Crystal, Symmetry, Functional, Formation energy [eV per atom]
SrMnAuP, P4/nmm, r2SCAN, -0.86
Ca3GaN, No. 221, r2SCAN, -0.71
Ra2AlAmO5, P21, r2SCAN, -3.06
C6H14N8O4, No. 14, r2SCAN+rVV10, -0.36
Ca5Pt, No. 12, r2SCAN, -0.34
MnSb2Te4, No. 12, r2SCAN+rVV10, -0.24
Co3Mn3S8, No. 166, r2SCAN, -0.72
Ca3Ga4Ge2, No. 189, r2SCAN, -0.54